HSE06 ΔSCF on r2SCAN geometries run on 2H-MoS2 [P63/mmc], Se on S's site, 2H polytype, at the measured lattice, charge 0, atom: S with 3 Mo at 2.40 Å, 3.4 Å from the defect (remark: such values missed their lab check, which had only other elements) finished: S 2p XPS chemical shift relative to the defect-free host = 0.03 eV
PBEsol ΔSCF on r2SCAN geometries run on monoclinic HfO₂, sulfur–aluminum defect pair (S_O–Al_Hf), charge +3, on the O site with 3 Hf at 2.04 to 2.14 Å, atom: S with 2 O at 1.57 to 1.61 Å, 1 Al at 2.30 Å and 2 Hf at 2.68 to 3.32 Å, part of the defect (remark: such values missed their lab check, which had only other elements) finished: S 2p core-level shift with respect to S_O in the 0 charge state = 5.63 eV